formula; space group; case; functional; volume [Å^3/atom]
SbSeS; C2/m; pressure: 0.5 GPa; revPBE+D3(BJ); 23.2